Crystal & Space group & System & Method & Remark & Result \\
\hline
lanthanum yttrium oxide & P2/c & - & DFT-r2SCAN & doubtful & hole effective mass m$_{h}$* harmonically averaged over directions 1.248 m0 \\
Ag$_{4}$TiTe$_{4}$ & I$\bar{4}$2m & - & DFT-r2SCAN & - & hole effective mass m$_{h}$* harmonically averaged over directions 0.791 m0 \\
GaB4As3PSb & P1 & at 6 GPa & DFT-r2SCAN & - & hole effective mass m$_{h}$* harmonically averaged over directions 0.223 m0 \\
BaGa$_{2}$HfO$_{6}$ & R$\bar{3}$ & - & WC & doubtful & hole effective mass m$_{h}$* harmonically averaged over directions 1.794 m0 \\
Lu$_{2}$ScAuO$_{6}$ & P$\bar{1}$ & - & DFT-r2SCAN & - & hole effective mass m$_{h}$* harmonically averaged over directions 1.739 m0 \\
KRbCd$_{2}$Ir$_{2}$Cl$_{12}$ & C2 & +2% uniaxial strain along [100], other dimensions held & DFT-r2SCAN & doubtful & hole effective mass m$_{h}$* harmonically averaged over directions 3.182 m0 \\
C$_{26}$H$_{34}$N$_{4}$ & P$\bar{1}$ & at 1 GPa & rVV10 & doubtful: the cell isn't fully relaxed & hole effective mass m$_{h}$* harmonically averaged over directions 1.542 m0 \\
Cs$_{2}$CaMn$_{2}$Te$_{4}$ & C2/m & +2.4% biaxial strain in the (010) plane & DFT-PBEsol & doubtful & hole effective mass m$_{h}$* harmonically averaged over directions 0.528 m0 \\
WMo$_{3}$Se$_{8}$ & P$\bar{6}$m2 & -3% biaxial strain in the (0001) plane, other dimensions held & rev-vdW-DF2 & doubtful & hole effective mass m$_{h}$* harmonically averaged over directions 0.721 m0 \\
InAl$_{4}$BAs$_{6}$ & Cm & - & r2SCAN+rVV10 & - & hole effective mass m$_{h}$* harmonically averaged over directions 0.209 m0; median ħω of optical transitions 4.605 eV \\
C$_{2}$H$_{4}$N$_{2}$Te$_{2}$ & P2$_{1}$/c & - & rVV10 & doubtful & hole effective mass m$_{h}$* harmonically averaged over directions 0.937 m0 \\
W$_{3}$S$_{2}$Se$_{4}$ & P3m1 & +1% uniaxial strain along [11-20] & r2SCAN+D3(BJ) & - & hole effective mass m$_{h}$* harmonically averaged over directions 0.829 m0; energy relative to the unstrained structure 1.206 meV/atom; stress along the uniaxial loading direction (positive for tension) 1.966 GPa \\
In4GaP5 & I-4 & - & DFT-r2SCAN & - & hole effective mass m$_{h}$* harmonically averaged over directions 0.182 m0 \\
Hg$_{2}$NI & P6$_{3}$/mmc & - & GLLB-SC & - & hole effective mass m$_{h}$* harmonically averaged over directions 0.651 m0 \\
Hf$_{2}$MoWO$_{10}$ & Pm & +0.5% biaxial strain in the (001) plane & DFT-r2SCAN & doubtful & hole effective mass m$_{h}$* harmonically averaged over directions 2.818 m0 \\
C$_{12}$H$_{28}$NiP$_{2}$Se$_{4}$ & P2$_{1}$/c & at 6 GPa & DFT-r2SCAN & doubtful & hole effective mass m$_{h}$* harmonically averaged over directions 7.520 m0 \\
BaSrCl$_{4}$ & P4/mmm & +1.6% biaxial strain in the (110) plane & DFT-PBEsol & - & hole effective mass m$_{h}$* harmonically averaged over directions 1.059 m0; energy relative to the unstrained structure 3.190 meV/atom; average in-plane stress (tensile positive) 1.095 GPa \\
RbKCu$_{2}$C$_{4}$ & P$\bar{4}$m2 & at 2 GPa & DFT-PBEsol & - & hole effective mass m$_{h}$* harmonically averaged over directions 4.003 m0 \\
C$_{6}$H$_{16}$Al$_{2}$Cl$_{4}$N$_{2}$ & P$\bar{1}$ & at 1 GPa & rVV10 & - & hole effective mass m$_{h}$* harmonically averaged over directions 2.507 m0 \\
NBT & R3 & - & PBEsol+U & - & hole effective mass m$_{h}$* harmonically averaged over directions 2.104 m0 \\
Ca$_{2}$PtO$_{4}$ & Cmmm & at 3 GPa & DFT-PBEsol & doubtful & hole effective mass m$_{h}$* harmonically averaged over directions 1.626 m0 \\
Cu$_{2}$InAlO$_{4}$ & P2/m & -1% biaxial strain in the (100) plane & DFT-PBEsol & - & hole effective mass m$_{h}$* harmonically averaged over directions 1.132 m0; energy relative to the unstrained structure 1.760 meV/atom; average in-plane stress (tensile positive) -2.168 GPa \\
LiHg$_{2}$InS$_{4}$ & Pmn2$_{1}$ & - & DFT-r2SCAN & - & hole effective mass m$_{h}$* harmonically averaged over directions 0.466 m0 \\
C$_{7}$H$_{5}$BrO$_{2}$ & P2$_{1}$ & - & r2SCAN+D3(BJ) & doubtful & hole effective mass m$_{h}$* harmonically averaged over directions 2.445 m0 \\